DFT results

Formula & Symmetry & Theory & Formation energy [eV per atom] \\
\hline
CoNdSi & P4/nmm & DFT (r2SCAN) & -0.64 \\